formula, symmetry, method, bulk modulus [GPa]
ZrOSe, P4/nmm, PBE, 143
Mn2PtNi9, P4/mmm, PET-OMat-S (machine-learned potential), 183